DFT results

According to r²SCAN, the (10-14) surface of Ni10Ge2SbO16 (R-3m) has a specific surface energy of 0.8 J m-2.

At the r²SCAN level, the (01-12) surface of Ge3W2O12 (R-3c) shows a specific surface energy of 0.9 J m-2.

According to r²SCAN, a lead lutetium tantalate(011̄5) slab (R3) has a specific surface energy of 1.0 J m-2.

At the r²SCAN level, a Ca₉In₃O₂(101̄1) slab (P3̄m1) shows a specific surface energy of 0.7 J m-2.